First-principles data

With HSE, we obtain for LuOCl (space group R-3m) a calculated smallest direct gap of 6.43 eV, a D_calc of 6.22 g cm⁻³ and an E_compound − E_competing phases of -82 meV atom⁻¹.
With r2SCAN+U, we obtain for CeF6LiRb2 (space group Fm-3m) (remark: the magnetic order is undecided) a net magnetization of 0.1 Bohr magnetons per atom.
With BEEF-vdW, we obtain for PmMg15Sn8 (space group F-43m) (compare: mixture) an E_f (BEEF-vdW) of -0.161 eV/atom, a BEEF-vdW ensemble standard deviation of the formation energy of 0.142 eV/atom, an ensemble spread of the energy of decomposition into competing phases of 10 meV atom⁻¹ and a proportion of ensemble members predicting it to be more stable than the competing-phase mixture of 0.0 %.
With r²SCAN, we obtain for monoclinic CrS an E_f of -0.9 eV/atom. As measured, it has a formation enthalpy of -155.65 kJ/mol (monoclinic, 298 K).
Calculations on Th6Bi2Sb (space group I4/mmm) with r2SCAN+rVV10 yield a volume of 31 Å^3/atom.
Calculations on AgCrO4Rb (space group P1) with r²SCAN yield a D_calc of 4.24 g cm⁻³, an E_compound − E_competing phases of 26 meV atom⁻¹ and a cohesion energy of 4.27 eV/atom.
With r2SCAN+D4, we obtain for CHN2Cl2 (space group P-1) a D_calc of 1.93 g cm⁻³.
Calculations on GeLi2MgSe4 (space group I-42m) with HSEsol yield a volume of 23 Å^3/atom.
With G0W0@r2SCAN, we obtain for ordered AuI0.25Cl1.75 (space group P1) (start: r²SCAN) a lowest direct QP gap from one-shot GW starting from r2SCAN of 2.32 eV and a difference between the direct and fundamental band gaps (G0W0 from r2SCAN) of 0.07 eV.
Calculations on CsCaBi (space group Pnma) with r2SCAN+rVV10 yield a bulk modulus B of 22 GPa.
With GGA-PBE, we obtain for TaW3 (space group P4/mmm) an E_f of -0.1 eV/atom.
Calculations on As2Cu2Sr (space group I4/mmm) with GGA-PBE yield a volume of 19 Å^3/atom.
Calculations on Cs3NiO6 (space group P-1) with r2SCAN+U yield a D_calc of 4.02 g cm⁻³ and an E_compound − E_competing phases of 4 meV atom⁻¹.
With evGW0, we obtain for NO3Tl (space group P31) a calculated VBM–CBM gap of 6.3 eV.
With r2SCAN+U, we obtain for Mn2GeO4 (space group Pbam) a D_calc of 5.66 g cm⁻³ and an E_compound − E_competing phases of 17 meV atom⁻¹. Experiment gives it a density of 5.69 g/cm³ (δ, Sr2PbO4 type, powder, X-ray density).
With r²SCAN, we obtain for Cr4Fe9Mg3O24 (space group P1) a volume of 10 Å^3/atom.